SbO(PO$_{4}$) in C2/c by r²SCAN+rVV10 → shear modulus 51 GPa, Young's modulus 131 GPa
RbRh$_{2}$Sb$_{2}$ in I4/mmm by r²SCAN+rVV10 → shear modulus 27 GPa, Young's modulus 67 GPa
Ba3Ce2O7 in I4/mmm by r²SCAN → shear modulus 46 GPa, Young's modulus 121 GPa
ZnSe in P6$_{3}$mc by r²SCAN+rVV10 → shear modulus 30 GPa, Young's modulus 78 GPa [expt.: ZnSe (F-43m): shear modulus 28.5 GPa (polycrystal), Young's modulus 70.3 GPa (polycrystal, CVD)]
YCu$_{6}$Si$_{2}$ in P4/mmm by r²SCAN → shear modulus 61 GPa, Young's modulus 160 GPa
Sb(BF4)F4 in Cmcm by r²SCAN+rVV10 → shear modulus 9 GPa, Young's modulus 22 GPa
Hf3ZnN in Cmcm by r²SCAN+rVV10 → shear modulus 106 GPa, Young's modulus 262 GPa
cubic CsMnF$_{3}$ in Pm$\bar{3}$m by r²SCAN+U → shear modulus 34 GPa, Young's modulus 87 GPa
Zn4O(AsO4)2 in P21/c by r²SCAN+rVV10 → shear modulus 41 GPa, Young's modulus 107 GPa
Zr$_{3}$Pd$_{4}$Bi$_{4}$ in I$\bar{4}$2m by r²SCAN → shear modulus 39 GPa, Young's modulus 103 GPa
Sc$_{5}$N$_{4}$ in C2/m by r²SCAN → shear modulus 129 GPa, Young's modulus 308 GPa
Cu$_{3}$Mo$_{2}$O$_{10}$ in P2$_{1}$/c by r²SCAN → shear modulus 26 GPa, Young's modulus 63 GPa
LaNiRuGe$_{2}$ in I$\bar{4}$m2 by r²SCAN → shear modulus 65 GPa, Young's modulus 166 GPa
LaAgSb$_{2}$ in P4/nmm by r²SCAN+rVV10 → shear modulus 35 GPa, Young's modulus 90 GPa
Sr$_{16}$Ni$_{15}$PdO$_{48}$ in Cm by r²SCAN+U → shear modulus 50 GPa, Young's modulus 128 GPa
Cu$_{2}$TiTe$_{3}$ in C2/m by r²SCAN → shear modulus 27 GPa, Young's modulus 69 GPa